First-principles data

V2O3 in P-1 | r²SCAN+U | ρ_calc 4.79 g/cm^3; vs lab value: V2O3 (R-3c): density 4.84 g/cm³
ScNiSi in Imm2 | r2SCAN | formation enthalpy -0.84 eV/atom
BaOs4B4 in P4_2/n, #86 | PBE | elastic shear modulus 99 GPa | Young's modulus (Y) 260 GPa
Nb3WB2C3 in R3m | r2SCAN | ρ_calc 9.29 g/cm^3 | cohesive energy 7.46 eV/atom | density of states at the Fermi energy 0.27 per eV per atom